DFT results

[r2SCANh] GaN₄Sc₃ in I4/mmm, at the lattice parameters of Sc₃InN₄: calculated Eg (direct) = 1.675 eV
[MACE-MPA-0 (machine-learned potential)] BaZrCo2 in P4/mmm: elastic stiffness constant C44 = 23.48 GPa, Voigt-Reuss-Hill Poisson ratio ν_VRH = 0.292, longitudinal acoustic velocity (polycrystalline average) = 4.085 km/s, transverse wave speed cT in a polycrystalline solid = 2.215 km/s, Debye temperature derived from elastic moduli = 265.5 K